Calculated properties

According to r2SCAN meta-GGA, an O atom (bonded to 1 In, 1 Ga and 2 Zn; 2.85 Å from the defect) at an O vacancy with one H 3.5 Å away (charge -1; as H on metal; the missing O was bonded to 2 In and 1 Zn; the metals nearest to the vacant site are In at 1.6 Å, Zn at 1.7 Å, Zn at 1.8 Å, In at 3.6 Å and Zn at 4.0 Å) in amorphous In-Ga-Zn oxide (In:Ga:Zn = 2:1:2) (remark: not checked against measurements; a learned potential made the glass; metals trap two of the electrons, and in HSE06 such forms are almost never as stable as charge +1; without the cell's charged background, about 0.2 eV higher per unit of positive charge; with the core hole its sign may differ) has an initial-state O 1s core-level binding energy shift relative to the O average in the defect-free film of 0.31 eV and an initial-state O 1s core-level binding energy shift relative to the same atom in the defect-free structure of -0.10 eV.
According to r2SCAN meta-GGA, an O atom (neighbours Zn at 2.09 Å (which has 4 O), In at 2.10 Å (7 O), In at 2.13 Å (5 O), In at 2.14 Å (6 O); 3.76 Å from the defect) at interstitial H (charge -1; as H on metal; nearest metals Zn at 1.7 Å, Zn at 1.8 Å, Ga at 3.1 Å, Zn at 3.1 Å and Ga at 3.2 Å) in amorphous In-Ga-Zn-O (In:Ga:Zn = 3:2:1) (remark: not checked against measurements; a learned potential made the glass; usually not the lowest form at this charge; without the cell's charged background, about 0.2 eV higher per unit of positive charge; with the core hole its sign may differ) has an initial-state O 1s core-level binding energy shift relative to the O average in the defect-free film of -0.61 eV and an initial-state O 1s core-level binding energy shift relative to the same atom in the defect-free structure of -0.41 eV.
At the r2SCAN meta-GGA level, an O atom (bonded to 3 In and 1 Zn; 2.81 Å from the defect) at interstitial H (charge -1; as a hydroxyl; nearest metals Zn at 2.4 Å, In at 2.5 Å, Zn at 2.8 Å, Zn at 2.8 Å and Zn at 2.9 Å) in amorphous ternary oxide containing indium and zinc in a mole ratio of 2 to 1 (remark: not checked against measurements; a learned potential made the glass; it may ionize in a larger cell; metals trap two of the electrons, and in HSE06 such forms are almost never as stable as charge +1; includes a lasting rearrangement of the glass; without the cell's charged background, about 0.2 eV higher per unit of positive charge; with the core hole its sign may differ) shows an initial-state O 1s core-level binding energy shift relative to the O average in the defect-free film of -0.09 eV and an initial-state O 1s core-level binding energy shift relative to the same atom in the defect-free structure of 0.17 eV.
According to r2SCAN meta-GGA, an O atom (bonded to 2 Ga and 1 Zn; 2.87 Å from the defect) at an O vacancy holding two H (charge 0; as two H on metals; the missing O was bonded to 2 Ga and 1 Zn; nearest metals Ga at 1.7 Å, Ga at 2.9 Å, Ga at 3.1 Å, Zn at 3.6 Å and Ga at 3.7 Å) in amorphous ternary oxide containing gallium and zinc in a mole ratio of 1 to 1 (remark: not checked against measurements; a learned potential made the glass; includes a lasting rearrangement of the glass; with the core hole its sign may differ) has an initial-state O 1s core-level binding energy shift relative to the O average in the defect-free film of 0.05 eV and an initial-state O 1s core-level binding energy shift relative to the same atom in the defect-free structure of 0.32 eV.
At the r2SCAN meta-GGA level, an O atom (bonded to 1 In and 2 Ga; 2.58 Å from the defect) at interstitial H (charge -1; as H on metal; nearest metals In at 1.8 Å, Zn at 1.9 Å, Ga at 2.3 Å, In at 2.6 Å and In at 3.5 Å) in amorphous In-Ga-Zn-O (In:Ga:Zn = 2:3:1) (remark: not checked against measurements; a learned potential made the glass; usually not the lowest form at this charge; includes a lasting rearrangement of the glass; without the cell's charged background, about 0.2 eV higher per unit of positive charge; with the core hole its sign may differ) shows an initial-state O 1s core-level binding energy shift relative to the O average in the defect-free film of 0.22 eV and an initial-state O 1s core-level binding energy shift relative to the same atom in the defect-free structure of 0.44 eV.
According to r2SCAN meta-GGA, an O atom (bonded to 1 In, 1 Ga and 1 Zn; 3.51 Å from the defect) at an O vacancy holding one H (charge -1; as H on metal; the missing O was bonded to 1 In and 2 Ga; nearest metals In at 1.8 Å, Ga at 1.8 Å, Ga at 2.4 Å, Ga at 3.2 Å and Ga at 3.3 Å) in amorphous In-Ga-Zn oxide (In:Ga:Zn = 1:4:1) (remark: not checked against measurements; a learned potential made the glass; metals trap two of the electrons, and in HSE06 such forms are almost never as stable as charge +1; without the cell's charged background, about 0.2 eV higher per unit of positive charge; with the core hole its sign may differ) has an initial-state O 1s core-level binding energy shift relative to the O average in the defect-free film of -0.30 eV and an initial-state O 1s core-level binding energy shift relative to the same atom in the defect-free structure of 0.13 eV.
At the r2SCAN meta-GGA level, an O atom (bonded to 2 Ga and 1 Zn; 3.46 Å from the defect) at interstitial H (charge +1; as a hydroxyl; nearest metals Ga at 2.5 Å, Ga at 2.5 Å, Ga at 3.3 Å, Zn at 3.4 Å and Ga at 3.5 Å) in amorphous In-Ga-Zn oxide (In:Ga:Zn = 1:3:2) (remark: not checked against measurements; a learned potential made the glass; without the cell's charged background, about 0.2 eV higher per unit of positive charge; with the core hole its sign may differ) shows an initial-state O 1s core-level binding energy shift relative to the O average in the defect-free film of 0.14 eV and an initial-state O 1s core-level binding energy shift relative to the same atom in the defect-free structure of 0.38 eV.
At the r2SCAN meta-GGA level, an O atom (bonded to 2 In and 1 Ga; 2.74 Å from the defect) at an O vacancy holding one H (charge +1; as H on metal; the missing O was bonded to 2 In and 2 Zn; nearest metals Zn at 1.9 Å, In at 2.0 Å, Zn at 2.3 Å, In at 2.4 Å and Ga at 3.4 Å) in a-InGaZnO4 model prepared by cooling at 3 K/ps (remark: not checked against measurements; a learned potential made the glass; without the cell's charged background, about 0.2 eV higher per unit of positive charge; with the core hole its sign may differ) shows an initial-state O 1s core-level binding energy shift relative to the O average in the defect-free film of 0.06 eV and an initial-state O 1s core-level binding energy shift relative to the same atom in the defect-free structure of 0.04 eV.
According to r2SCAN meta-GGA, an O atom (bonded to 3 In and 1 Zn; 3.88 Å from the defect) at an O vacancy (charge +2; the missing O was bonded to 1 In and 3 Zn; nearest metals Zn at 2.2 Å, Zn at 2.2 Å, In at 2.6 Å, Zn at 2.6 Å and Zn at 3.5 Å) in amorphous In-Zn oxide (In:Zn = 1:3) (remark: not checked against measurements; a learned potential made the glass; without the cell's charged background, about 0.2 eV higher per unit of positive charge; with the core hole its sign may differ) has an initial-state O 1s core-level binding energy shift relative to the O average in the defect-free film of 0.03 eV and an initial-state O 1s core-level binding energy shift relative to the same atom in the defect-free structure of 0.02 eV.
At the r2SCAN meta-GGA level, an O atom (bonded to 1 In and 2 Ga; 3.05 Å from the defect) at an O vacancy (charge 0; the missing O was bonded to 1 In and 2 Ga; nearest metals Ga at 1.4 Å, In at 1.9 Å, Ga at 2.2 Å, In at 3.6 Å and Ga at 3.7 Å) in amorphous In-Ga oxide (In:Ga = 1:1) (remark: not checked against measurements; a learned potential made the glass; with the core hole its sign may differ) shows an initial-state O 1s core-level binding energy shift relative to the O average in the defect-free film of 0.45 eV and an initial-state O 1s core-level binding energy shift relative to the same atom in the defect-free structure of 0.29 eV.
According to r2SCAN meta-GGA, an O atom (bonded to 2 Ga and 1 Zn; to 2 Ga and 2 Zn without the defect; 2.86 Å from the defect) at interstitial H (charge +1; as a hydroxyl; nearest metals Zn at 2.4 Å, Ga at 2.4 Å, Ga at 2.5 Å, Zn at 2.6 Å and Ga at 2.7 Å) in amorphous Ga-Zn oxide (Ga:Zn = 2:1) (remark: not checked against measurements; a learned potential made the glass; without the cell's charged background, about 0.2 eV higher per unit of positive charge; with the core hole its sign may differ) has an initial-state O 1s core-level binding energy shift relative to the O average in the defect-free film of 0.04 eV and an initial-state O 1s core-level binding energy shift relative to the same atom in the defect-free structure of 0.08 eV.
At the r2SCAN meta-GGA level, an O atom (bonded to 3 In and 1 Ga; 3.70 Å from the defect) at an O vacancy holding two H (charge +2; as one H on metal and a hydroxyl; the missing O was bonded to 1 In and 2 Ga; nearest metals Ga at 2.0 Å, Ga at 2.1 Å, In at 2.4 Å, In at 3.0 Å and Ga at 3.7 Å) in amorphous ternary oxide containing indium and gallium in a mole ratio of 2 to 1 (remark: not checked against measurements; a learned potential made the glass; without the cell's charged background, about 0.2 eV higher per unit of positive charge; with the core hole its sign may differ) shows an initial-state O 1s core-level binding energy shift relative to the O average in the defect-free film of 0.32 eV and an initial-state O 1s core-level binding energy shift relative to the same atom in the defect-free structure of 0.25 eV.
At the r2SCAN meta-GGA level, an O atom (bonded to 3 Ga; 3.02 Å from the defect) at interstitial H (charge -1; as H on metal; nearest metals Ga at 1.7 Å, In at 1.9 Å, In at 2.4 Å, Ga at 2.9 Å and Ga at 3.4 Å) in amorphous ternary oxide containing indium and gallium in a mole ratio of 1 to 2 (remark: not checked against measurements; a learned potential made the glass; usually not the lowest form at this charge; without the cell's charged background, about 0.2 eV higher per unit of positive charge; with the core hole its sign may differ) shows an initial-state O 1s core-level binding energy shift relative to the O average in the defect-free film of -0.09 eV and an initial-state O 1s core-level binding energy shift relative to the same atom in the defect-free structure of -0.28 eV.
At the r2SCAN meta-GGA level, an O atom (bonded to 2 Ga and 1 Zn; 2.69 Å from the defect) at an O vacancy (charge +2; the missing O was bonded to 1 In and 2 Ga; nearest metals Ga at 2.0 Å, In at 2.4 Å, Ga at 3.0 Å, Ga at 3.1 Å and Ga at 3.2 Å) in amorphous In-Ga-Zn-O (In:Ga:Zn = 1:2:1) (remark: not checked against measurements; a learned potential made the glass; without the cell's charged background, about 0.2 eV higher per unit of positive charge; with the core hole its sign may differ) shows an initial-state O 1s core-level binding energy shift relative to the O average in the defect-free film of -0.01 eV and an initial-state O 1s core-level binding energy shift relative to the same atom in the defect-free structure of 0.03 eV.
According to r2SCAN meta-GGA, an O atom (neighbours Ga at 1.85 Å (which has 4 O), Ga at 1.89 Å (5 O), Ga at 2.06 Å (6 O)) in amorphous ternary oxide containing gallium and zinc in a mole ratio of 5 to 1 (defect-free, melt-quenched sample 6) (remark: not checked against measurements; a learned potential made the glass) has an initial-state O 1s core-level binding energy shift relative to the O average in the defect-free film of -0.42 eV.
At the r2SCAN meta-GGA level, an O atom (bonded to 1 In, 2 Ga and 2 Zn; to 1 In, 2 Ga and 1 Zn without the defect; 3.44 Å from the defect) at an O vacancy with one H 3.3 Å away (charge -1; as H on metal; the missing O was bonded to 3 In and 1 Zn; the metals nearest to the vacant site are In at 1.7 Å, In at 2.1 Å, In at 2.5 Å, In at 2.7 Å and Zn at 3.7 Å) in amorphous In-Ga-Zn oxide (In:Ga:Zn = 3:1:2) (remark: not checked against measurements; a learned potential made the glass; it may ionize in a larger cell; metals trap two of the electrons, and in HSE06 such forms are almost never as stable as charge +1; without the cell's charged background, about 0.2 eV higher per unit of positive charge; with the core hole its sign may differ) shows an initial-state O 1s core-level binding energy shift relative to the O average in the defect-free film of -0.17 eV and an initial-state O 1s core-level binding energy shift relative to the same atom in the defect-free structure of 0.00 eV.
At the r2SCAN meta-GGA level, an O atom (bonded to 4 In; 3.09 Å from the defect) at an O vacancy holding one H (charge +1; as H on metal; the missing O was bonded to 2 In and 2 Zn; nearest metals In at 1.9 Å, Zn at 2.0 Å, Zn at 2.4 Å, In at 2.6 Å and Ga at 3.5 Å) in amorphous In-Ga-Zn-O (In:Ga:Zn = 5:1:3) (remark: not checked against measurements; a learned potential made the glass; without the cell's charged background, about 0.2 eV higher per unit of positive charge; with the core hole its sign may differ) shows an initial-state O 1s core-level binding energy shift relative to the O average in the defect-free film of 0.17 eV and an initial-state O 1s core-level binding energy shift relative to the same atom in the defect-free structure of -0.04 eV.
At the r2SCAN meta-GGA level, an O atom (of a hydroxyl; neighbours In at 2.21 Å (which has 5 O), In at 2.22 Å (4 O); H at 0.987 Å; 0.99 Å from the defect) at interstitial H (charge -1; as a hydroxyl; nearest metals In at 2.5 Å, In at 2.6 Å, In at 2.8 Å, In at 3.0 Å and In at 3.3 Å) in amorphous ternary oxide containing indium and gallium in a mole ratio of 3 to 1 (remark: not checked against measurements; a learned potential made the glass; it may ionize in a larger cell; metals trap two of the electrons, and in HSE06 such forms are almost never as stable as charge +1; without the cell's charged background, about 0.2 eV higher per unit of positive charge; with the core hole its sign may differ) shows an initial-state O 1s core-level binding energy shift relative to the O average in the defect-free film of 0.85 eV and an initial-state O 1s core-level binding energy shift relative to the same atom in the defect-free structure of 1.24 eV.